DFT results

GaAlAsP [I212121] / PBE / mixing energy relative to GaAlP2 and GaAlAs2 in the P-4m2 structure: 4.064 meV atom⁻¹